{"formula": "Zn₃MgSe₂Te₂", "sg": "Cmm2", "xc": "PET-OMat-S (machine-learned potential)", "bulk modulus [GPa]": 45}
{"formula": "Co₄FeMn₅", "sg": "P4/mmm", "xc": "PBEsol", "bulk modulus [GPa]": 228}
{"formula": "ZnRhRuV", "sg": "F-43m", "xc": "PBEsol", "bulk modulus [GPa]": 248}
{"formula": "AlSiTe", "sg": "C2/m", "xc": "rev-vdW-DF2", "bulk modulus [GPa]": 33}
{"formula": "GaInAl₃Pt", "sg": "I2₁2₁2₁", "xc": "PBEsol", "bulk modulus [GPa]": 92}
{"formula": "AuCuAg₇", "sg": "Cm", "xc": "PBEsol", "bulk modulus [GPa]": 127}
{"formula": "TiHfSi₂", "sg": "C2", "xc": "SevenNet-0 (machine-learned potential)", "bulk modulus [GPa]": 144}
{"formula": "AuAgTe", "sg": "C2/m", "xc": "r2SCAN", "remark": "doubtful: it relaxed to a cell whose proportions differ from the given one's by over 8%", "bulk modulus [GPa]": 31}